{"formula": "oxygen interstitial close to the amorphous HfO₂/amorphous SiO₂ interface", "case": "5.3 Å into the amorphous HfO2 from interface 1, bonded to 2 O at charge +2, bonded to 3 Hf at charge -2", "xc": "TASK", "remark": "one site in one model; the glass itself may hold the carrier; the defect moves or rebonds away from this site; not converged with the cell's size; the same calculation in HSE06 missed its lab check", "(+2/0) charge transition level above the VBM of amorphous HfO₂ [eV]": 0.29}